ordered TiBr1.5Cl0.5I [Pm] by rev-vdW-DF2 (remark: doubtful: the cells may differ in a second way, such as a distortion that only some of them made, so their differences needn't come from the stated change) → theoretical band gap 0.00 eV
ordered Sc0.6Ga0.4N [Immm] by r²SCAN+D3(BJ) → theoretical band gap 1.25 eV
Ti2Nb2CN3 [C2/m], (010) slab, d_slab = 4.6 Å by HSEsol → theoretical band gap 0.00 eV
NaAlSe2 [I4/mcm], (100) slab, d_slab = 15.1 Å by HISS → theoretical band gap 3.75 eV
La6Ag2Zn [P-3m1], (10-10) slab, d_slab = 14.1 Å by hybrid DFT (HSE06) → theoretical band gap 0.00 eV
IrAsTe [Pmn21], (100) surface, 17.7 Å film by DFT-PBEsol → theoretical band gap 0.00 eV
BaSe [Pm-3m] by hybrid DFT (HSE06) → theoretical band gap 2.10 eV; vs experiment: BaSe (cubic): band gap 3.6 eV (70 K, direct)
LaYP2 [R-3m], (11-20) surface, 10.2 Å film by DFT (LDA) → theoretical band gap 0.00 eV